Calculated properties

ZnInGaO4 [R3m], As on Ga's site, ordered model, neutral, 1e20 defects/cm³, 300 K, relaxation-time approximation | HSE06 (partly with r2SCAN force constants) + T-matrix and Boltzmann transport (remark: the same calculation in r2SCAN missed its lab check; the real, disordered material conducts heat much less well) | MFP below which phonons contribute 50% of the lattice thermal conductivity 200 nm